Task: estimate the r²SCAN result for Cr1 Ir1 Ta2 (P4/mmm) (at 4 GPa) (remark: doubtful).
Answer: longest center-to-vertex distance in the Ta coordination polyhedron 3.298 Å